| Crystal | Space group | Method | Density of states N(E) averaged over approximately E_F ± 0.2 eV [states/eV per atom] | Average v_F [10⁵ m/s] |
|---|---|---|---|---|
| ZrWSiN | R3m, #160 | WC | 0.636 | 3.413 |